Simulation summary

Task: estimate the rev-vdW-DF2 result for SSeI₄ (No. 65) (0.5 GPa).
Answer: lattice parameter along the a axis 10.80 angstrom, cell parameter along the b axis 10.91 angstrom, lattice parameter c 3.808 angstrom, density ρ 4.580 g cm⁻³, mean nearest-neighbour distance 2.769 angstrom and shortest I–neighbor distance in the first coordination shell 2.725 angstrom

Q: What does DFT-PBEsol give for TiSnS4 (P-4m2) (on the lattice of HfSnS4)?
A: The calculated bandgap energy is 0.00 eV.

Task: estimate the HSE06@PBE result for the Ba-Sr-Ca-Sn compound BaSrCa₂Sn₂ (No. 31) (sheared by +1.8% between the [001] and [100] axes) (remark: doubtful: the step to a band edge, which was taken from another method's bands, may not hold here).
Answer: calculated direct band gap 0.591 eV

Q: What does MACE-MPA-0 (machine-learned potential) give for ordered Sr₀.₅Ca₀.₅O (No. 166) (+2.4% [0001] uniaxial strain, lateral dimensions fixed)?
A: The strain energy is 5.033 meV atom⁻¹ and the axial stress under uniaxial loading (tensile positive) is 4.202 GPa.